[MoCl₆]2- in aqueous media, octahedral, S = 1
functional: B3LYP-D4/C-PCM with no outer waters
remark: a species may have a lower form
bond length from Mo to Cl: 2.419 Å